PBE gives Cs2NiCl6 in Fm-3m, no. 225 a density of 3.11 g/cm³, an energy above competing phases of -35 meV/atom and a cohesive energy of 2.87 eV/atom.